Computed values

At the DFT-PBEsol level, manganese gallium carbide (Mn2GaC) [C2/m, #12] (remark: doubtful: it relaxed to a cell whose proportions differ from the given one's by over 8%; without LO-TO splitting) shows a top zone-centre optical mode of 663 cm^-1.